| crystal | space group | system | theory | remark | result |
|---|---|---|---|---|---|
| Ga2TeS4 | C2/m | - | rVV10 | - | E$_{form}$ -0.54 eV per atom |
| ordered Cs$_{0.5}$Rb$_{0.5}$I | P4/mmm | - | LDA | - | E$_{form}$ -1.98 eV per atom |
| BaAs2P | C2/m | - | MACE-MPA-0 (machine-learned potential) | - | lowest zone-centre optic mode frequency (negative when imaginary) 52.07 cm^-1 |
| BiAlO$_3$ | Cm | at the lattice parameters of BiGaO$_3$ | r²SCAN | - | calculated direct band gap 3.407 eV |
| Ba$_6$InGaO$_{10}$ | I$\bar{4}$2m | - | rev-vdW-DF2 | doubtful: it includes the strain energy of another functional's geometry | E$_{mix}$ (ref. Ba$_3$GaO$_5$ and Ba$_3$InO$_5$, both I4/mcm) 7.730 meV/atom |
| Pd$_3$Si | Pm$\bar{3}$m | - | r²SCAN | - | V/N 14.2 A^3/atom |
| Pd$_2$Cl$_5$F$_3$ | Cm | -3.6% (001) biaxial strain | r²SCAN | - | V/N 18.7 A^3/atom |
| titanium monoarsenide (TiAs) | P$\bar{6}$m2 | -3% biaxial (0001) strain at constant perpendicular cell length | MACE-MPA-0 (machine-learned potential) | - | strain-induced change in total energy 19.56 meV/atom; mean biaxial stress (tension positive) -6.920 GPa |